{"compound": "wurtzite AlN", "space_group": "P63mc", "system": "B on Al's site next to interstitial H, charge 0, spin 1/2, about Cs symmetry, nucleus: Al with 4 N at 1.87 to 1.93 Å, 3.1 Å from the atom with the most spin, mean of 2 alike", "method": "DD-PBE0 on HSE06 geometries", "remark": "this charge is never the stable one; the isotropic part lacks core polarization", "a_iso(²⁷Al) [MHz]": 13.7, "axial part b of the aluminum-27 hyperfine interaction (A∥ = A_iso + 2b) [MHz]": 1.11}
{"compound": "α-Al2O3", "space_group": "R-3c", "system": "C on O's site next to Ca on Al's site, charge 0, spin 1/2, about C1 symmetry, nucleus: Al with 5 O at 1.85 to 1.99 Å and 1 C at 2.14 Å, 2.14 Å from the atom with the most spin", "method": "HSE", "remark": "this charge is never the stable one; the isotropic part lacks core polarization", "a_iso(²⁷Al) [MHz]": 64.8, "axial part b of the aluminum-27 hyperfine interaction (A∥ = A_iso + 2b) [MHz]": 7.90}